Calculated properties

Within HSE06, a Si vacancy with added H near the interface of amorphous SiO2 on amorphous InGaZnO4 (1.8 Å into the amorphous SiO2 from interface 1) (remark: one site in one model; includes a wider rearrangement of the stack; not checked against measurements) is found to have a passivation reaction energy at the midgap Fermi level of amorphous InGaZnO4, chemical potential set by H2 molecules (negative if exothermic) of -3.10 eV. Within RPBE, the complex formed by a substitutional tin atom and hydrogen in an interstitial position (Sn_Ge–H_i) in diamond-cubic Ge in Fd-3m, No. 227 (at the measured lattice, charge -1, C3v symmetry, local vibrational mode: the 2nd highest of 2, a bend or wag of H across its bond to Ge, 2-fold degenerate) (remark: the cell may be too small) is found to have a harmonic mode frequency ω (64-site supercell, Brillouin zone sampled at one point) of 715 cm^-1. An N atom (in C2H6N; bonded to 2 C, and to 2 Mo of the surface; one of 2 alike) of the adsorbed product of the step Ti(NMe2)3* → Ti(NMe2)2* + NMe2* (earlier: Ti(NMe2)4 dissociates at its bond to NMe2) on bare Mo(110) surface (0.89 nm⁻² coverage) was studied in RPBE ΔSCF on r²SCAN+rVV10 geometries (remark: its lab check passed, but had no case like this; the product may have lower forms), where its N 1s BE (vs. EF, one-point calibration to experiment) equals 398.48 eV. Within HSE06, interstitial He in HfSiO4 in I41/amd (in the lowest form on its migration path) (remark: not checked against measurements) is found to have a relaxation volume of the defect with charge 0 of 2.5 Å³. the aqueous conversion of [Mn(C2O4)2(H2O)2]²⁻ (distorted octahedral, sextet, ligand bound by 4 carboxyl O) to [Mn(C2O4)2(H2O)]²⁻ (trigonal bipyramidal, sextet, ligand bound by 4 carboxyl O) (balanced by liquid water; ligand, in any protonation state: oxalate) was studied in PBE0-D3(BJ)/SMD//B3LYP-D4 with no outer waters (remark: not checked against measurements), where its standard Gibbs energy change at 25 °C equals -2.4 kJ/mol. the reaction Ti(C6H6)2* → Ti(C6H6)* + C6H6* on Si-terminated C54-TiSi2(111) precovered with 13.2 H per nm² (1.82 nm² cell) was studied in harmonic transition-state theory on rev-vdW-DF2 (remark: this method missed its lab check on clean surfaces' barriers; the surface itself rearranges; the layer rearranges into a lower form than its reference; the layer has a lower arrangement that the search missed; counts from the reactant's rearranged layer; the search may have missed a lower arrangement of the layer; may include a further rebuilding of the surface; DFT didn't follow the whole path; the saddle is mainly another motion than the bond's breaking; may be too fast, as any rise to the separated fragments isn't counted), where its log10(k1/s⁻¹), forward step, T = 200 °C equals 4.0, its log10(k1/s⁻¹), forward step, T = 300 °C equals 5.3 and its log10(k1/s⁻¹), forward step, T = 400 °C equals 6.2. A Zn atom (bonded to 4 O; 3.31 Å from the defect) at interstitial H (charge -1; as H on metal; nearest metals Ga at 1.6 Å, Ga at 2.0 Å, Ga at 2.9 Å, In at 3.0 Å and Zn at 3.3 Å) in amorphous In-Ga-Zn-O (In:Ga:Zn = 1:3:6) was studied in r²SCAN (remark: such values missed their lab check; a learned potential made the glass; usually not the lowest form at this charge), where its ⁶⁷Zn quadrupolar coupling constant C_Q equals -32.2 MHz and its η (EFG) equals 0.85. Within r²SCAN, hydrogen-doped cubic SrTiO3 (space group Pm-3m), 2.08% O-site substitution, 1.0×10²¹ cm⁻³ (neutral dopants in a periodic supercell, undoped r2SCAN lattice parameters, without SOC) (remark: not checked against measurements) is found to have a Fermi level relative to the conduction band minimum of 0.148 eV. Cu on La's site in hexagonal La2O3 in P-3m1 (charge +1, spin 1/2, about C1 symmetry, nucleus: La with 7 O at 2.26 to 2.80 Å, 2.75 Å from the atom with the most spin) was studied in HSE06 (remark: a lower, rearranged state exists), where its site spin magnetisation (Voronoi-cell integration) equals -0.005 electrons, its site-projected net spin of p character (PAW sphere) equals -0.001 electrons and its d-projected spin magnetization within the atom's PAW sphere equals -0.002 electrons. the dissociation of adsorbed IrCl(CO)3 into adsorbed Ir(CO)3 and Cl on NH-precovered Ir(111) (5.8 NH per nm²) (A = 1.03 nm²) was studied in harmonic transition-state theory on rev-vdW-DF2 (remark: this method missed its lab check on clean surfaces' barriers; the saddle has no imaginary mode on a rigid slab; may be too fast, as any rise to the separated fragments isn't counted), where its log10 of the reactive sticking coefficient at 300 °C, neglecting site blocking by the layer equals 0.0. Platinum replacing gallium (Pt_Ga) in wurtzite GaN (q = -1, 2 unpaired e⁻, directional avg., excl. free-carrier scattering) was studied in PBEsol (partly with r²SCAN force constants) + T-matrix and Boltzmann transport (remark: the same calculation in r2SCAN missed its lab check on dopants that give free carriers; the defect's scattering is probably a little low; leaves out scattering by the defect's spin or reorientation; rough, as it's largely extrapolated to long waves), where its lattice part of the thermal conductivity at room temperature with 1 × 10²¹ defects per cm³ equals 15.1 W/(m·K). Within r²SCAN with a full core hole, an O atom (neighbours Ga at 1.86 Å (which has 4 O), Zn at 2.06 Å (5 O), In at 2.34 Å (6 O), In at 2.48 Å (5 O)) in amorphous In-Ga-Zn oxide (In:Ga:Zn = 3:1:1) (defect-free, quenched sample 6, 1 eV broadening, energy scale calibrated to ZnO's measured peak) (remark: not checked against measurements; a learned potential made the glass) is found to have an O K-edge absorption cross section at the 1st of 3 peaks of 1.29 Mb, a X-ray absorption cross-section σ at the 2nd of 3 O K-edge peaks of 0.79 Mb and an O K-edge absorption cross section at the 3rd of 3 peaks of 0.41 Mb. The complex formed by scandium replacing aluminum and a nitrogen vacancy (Sc_Al–V_N) in wurtzite AlN (charge -2, spin 1/2, about C1 symmetry, nucleus: Al with 3 N at 1.93 to 1.96 Å, 2.77 Å from the atom with the most spin) was studied in PBEsol on HSE06 geometries (remark: the isotropic part lacks core polarization), where its isotropic hyperfine parameter a for ²⁷Al equals -10.4 MHz and its ²⁷Al anisotropic hyperfine constant b (A∥ = a + 2b) equals 4.61 MHz. An ordered monolayer of the amine C10H6F17N (R-NH2 → RNH2*, R = 1H,1H,2H,2H-perfluorodecyl) on uncoated RuAl(110) substrate (grafting density 2.28 molecules/nm², 2 per simulation cell) was studied in r²SCAN+rVV10 on rev-vdW-DF2 geometries (remark: not checked against measurements; r2SCAN+rVV10's magnetism here may be an artefact), where its reaction energy per molecule relative to the uncoated surface and gas-phase molecules (negative = favorable) equals -2.12 eV and its φ (uncoated substrate) equals 4.82 eV. The etch step (*O)SiF3 + CH3F(g) → *OCH3 + SiF4(g) (CH3F breaking the last Si-O back bond; once the site has reacted with 1 HF) on α-quartz SiO2(0001) slab terminated with 9.7 fluorine atoms per nm² (in-plane cell area of 1.44 nm²) was studied in r²SCAN+rVV10 (remark: not checked against measurements; other bonds change too), where its energy of reaction for infinitely separated reactants and products equals -0.12 eV, its reaction energy ΔEr (free reactants to adsorbed products, desorption excluded) equals -0.46 eV and its desorption energy of the gas-phase product equals 0.35 eV. Within LAK with a full core hole on r²SCAN geometries, an O atom (neighbours In at 2.07 Å (which has 5 O), In at 2.11 Å (7 O), In at 2.27 Å (7 O), In at 2.42 Å (6 O)) in amorphous In-Ga oxide (In:Ga = 2:1) (defect-free, quenched sample 5, 1 eV broadening, energy scale calibrated to ZnO's measured peak) (remark: not checked against measurements; a learned potential made the glass) is found to have an O K-edge absorption cross section at the 1st of 4 peaks of 0.87 Mb, a X-ray absorption cross-section σ at the 2nd of 4 O K-edge peaks of 0.66 Mb, an O K-edge absorption cross section at the 3rd of 4 peaks of 0.77 Mb and an O K-edge absorption cross section at the 4th of 4 peaks of 0.50 Mb.